According to r2SCAN+rVV10, a free-standing Hf0.5Zr0.5O2 slab (parent phase: polar orthorhombic Pca21, orientation: (011), cation layers: 8) (polarization along c, alternating Hf and Zr planes, 1 F⁻ adsorbed on the positive surface and as many O replaced by F on the negative surface per 37 Å² cell) (remark: not checked against measurements) has an effective CN in cation plane 1, counted from the surface toward which the polarization points of 5.5, an effective CN in cation plane 2, counted from the surface toward which the polarization points of 6.5, an effective CN in cation plane 3, counted from the surface toward which the polarization points of 6.8, an effective CN in cation plane 4, counted from the surface toward which the polarization points of 6.7, an effective CN in cation plane 5, counted from the surface toward which the polarization points of 6.7 and an effective CN in cation plane 6, counted from the surface toward which the polarization points of 6.7.
At the r2SCAN+rVV10 level, a freestanding HfO2 membrane with (001) faces and 6 cation layers, derived from the monoclinic P21/c polymorph (O → 2 F substitution, 2 per 26 Å² on each side) (remark: not checked against measurements) shows an effective coordination number in cation layer 1 from the surface, averaged over both faces of 6.5, an effective coordination number in cation layer 2 from the surface, averaged over both faces of 6.8 and an effective coordination number in cation layer 3 from the surface, averaged over both faces of 6.8.